DFT results

When Ga4PN2As (space group Amm2) is calculated with DFT-PBE (remark: doubtful: it includes the strain energy of another functional's geometry), the mixing enthalpy with respect to Amm2 Ga4P3As and Amm2 Ga4N3As is 77.14 meV atom⁻¹.